Computed values

VWC₂ (P4/mmm, tetragonal) by SCAN => D(E) averaged from about 0.4 eV below to about 0.4 eV above E_F 0.548 states/eV per atom
SrZn₂GeSi (I4mm, tetragonal), point defect v_Sr×, 25-atom cell, from the pure elements by r2SCAN meta-GGA => E_form 2.75 eV
SrPdP (1 0 0) surface (I4₁md, tetragonal), 8.4 Å film by r2SCAN+SOC => vacuum work function 3.17 eV
Sc₆RuCo (I4/mmm, tetragonal), point defect v_Co×, 32-atom cell by HISS => D(E) averaged from about 0.4 eV below to about 0.4 eV above E_F 0.495 states/eV per atom, spin polarization around the Fermi energy 53.95 %, maximum site-projected spin moment 1.644 μ_B
NbCoSi (P4/nmm, tetragonal), point defect In_Si, 1 in 8 by MACE-MPA-0 (machine-learned potential) => energy of substitution 3.25 eV
BeO (P42/mnm), Se substituting for O, 1 in 16 by LC-ωPBE => computed largest energy gap near the Fermi level 12.11 eV, computed occupied-unoccupied gap 12.11 eV; vs measured: undoped BeO (wurtzite, P63mc): band gap = 10.63 eV (77 K, direct)
Pd₅Au₄Ag₂ (1 0 0) surface (P1̄, triclinic), 14.3 Å film by DFT (PBEsol) => vacuum work function 5.13 eV
antifluorite Rb₂O (1 1 0) surface, 4.7 Å film by r2SCAN meta-GGA => E_vac − E_VBM 1.99 eV
Sr₅Au₂Ga (Fmmm, orthorhombic), point defect v_Sr× (9-fold site), 32-atom cell, from the pure elements by HSE06 hybrid DFT (remark: doubtful: it includes the strain energy of another functional's geometry) => E_form 1.34 eV
RhPt₂Bi₄, (001)-cut slab, about 12 Å thick (on the ordered crystal's own axes) by r2SCAN meta-GGA => computed energy band gap 0.00 eV
Au₃Ag₃Ga (P6₃/m, hexagonal) by r2SCAN meta-GGA => D(E) averaged from about 0.4 eV below to about 0.4 eV above E_F 0.265 states/eV per atom
Hg₂ZnO₃ (1 0 0) surface (Cmc2₁, orthorhombic), 5.3 Å film by EV93 => E_vac − E_VBM 4.63 eV
MgY₄In₃ (1 0 0) surface (I4/mmm, tetragonal), 13.1 Å film by DFT (PBEsol) => D(E) averaged from about 0.2 eV below to about 0.2 eV above E_F 0.899 states/eV per atom
BaIrRhO₆ (P312, trigonal) by r2SCAN meta-GGA => lattice parameter along the a axis 5.290 Å, unit-cell edge length c 5.555 Å
L12 NbRu₃, point defect Zr_Ru, 1 in 24 by r2SCAN meta-GGA => lattice parameter along the a axis 3.897 Å, average distance from the impurity site to the 12 nearest atoms 2.853 Å, relative change in volume per atom 1.938 %
ScZrSi (1 0 0) surface (P4/nmm, tetragonal), 16.0 Å film by MACE-MPA-0 (machine-learned potential) => specific surface energy 1.51 J/m^2
Hf₃VC₂As₂ (P3m1, trigonal), neutral vanadium-on-Hf antisite defect (site 2 of 3), 32-atom cell, from the pure elements by HSE06 hybrid DFT (remark: doubtful: it includes the strain energy of another functional's geometry) => E_form 1.43 eV
TaMoS₂Te₂ (Pm, monoclinic), ultrathin sheet, 3 layers by r2SCAN meta-GGA (remark: doubtful) => vacuum work function 4.93 eV
LaPd2Au (Pmma), (001) surface, 13.7 Å film by SOGGA (remark: doubtful: it includes the strain energy of another functional's geometry) => specific surface energy 1.13 J/m^2
ScZr2Zn3 (P4/mmm), (101) surface, 12.4 Å film by DFT (PBEsol) => specific surface energy 1.89 J/m^2
W₂Ru₃Ir₃ (Pm, monoclinic), point defect W_Ir× (site 1 of 3), 32-atom cell, from the pure elements by r2SCAN+D3(BJ)-ATM (remark: doubtful: it includes the strain energy of another functional's geometry) => E_form 1.58 eV
RbAgH₂Br₄ (I222, orthorhombic), point defect S_Br, 1 in 16 by r2SCAN+D4 (remark: doubtful: the result may have an error that comes from the set-up or the analysis) => maximum site-projected spin moment 0.168 μ_B
Sb₄Se₃Te₃ (Cm, monoclinic), ultrathin sheet, 2 layers by HSE06@PBE (remark: doubtful) => E_vac − E_VBM 5.17 eV
SmPtSi (I4₁md, tetragonal) by TASK => D(E) averaged from about 0.2 eV below to about 0.2 eV above E_F 1.362 states/eV per atom, spin polarization around the Fermi energy 67.78 %, maximum site-projected spin moment 5.272 μ_B
Ag₃In (C2/m, monoclinic), point defect Nᵢ×, 32-atom cell by DFT (PBEsol) => D(E) averaged from about 0.4 eV below to about 0.4 eV above E_F 0.276 states/eV per atom
ZrNbSi₂Bi₂ (P4mm, tetragonal) by DFT (PBEsol) => average volume per atom 20.0 A^3/atom
MgSc₃In₂ (P4/mmm, tetragonal) by MACE-MPA-0 (machine-learned potential) => elastic constant C44 52.33 GPa, polycrystalline Poisson's ratio ν (Hill average) 0.312
Mg2Cd3S5 (R-3m), (11-20) surface, 7.5 Å film by HISS => electron affinity χ 3.97 eV
InSbTe₂ (101̄0) surface (R3̄m, rhombohedral), 3.8 Å film by SCAN+rVV10 => vacuum work function 4.85 eV
Cd₅S₃Te₂ (1 0 0) surface (Imm2, orthorhombic), 8.6 Å film by r2SCAN meta-GGA => electron affinity χ 3.96 eV
Pd₃NiSe₄ (P4₂/m, tetragonal), point defect Bi_Pd (site 1 of 2), 1 in 12 by PBEsol+DMFT => maximum long-time d-shell magnetic moment in the paramagnetic phase 0.168 μ_B, maximum short-time (τ = 0) d-shell moment 1.007 μ_B
LaPt (1 1 0) surface (Fm3̄m, cubic), 4.2 Å film by sX-LDA (remark: doubtful: it includes the strain energy of another functional's geometry) => specific surface energy 1.05 J/m^2